* cadmium mercury sulfide CdHgS2 (Pna21, no. 33), (100) facet, 3.6 Å slab: sX-LDA electron affinity 4.09 eV
* AlB2-type CrB2: BLYP+SOC net moment 0.27 μB/atom
* Cd4HgSeTe4 (I-4, no. 82), As replacing Te (AsTe), site fraction 1/12: LDA (remark: doubtful: it includes the strain energy of another functional's geometry) substitution energy 1.30 eV
* Ga3AlPSb3(11-20) (P3m1, no. 156), 10.5 Å slab: SevenNet-l3i5 (machine-learned potential) surface energy 0.40 J/m2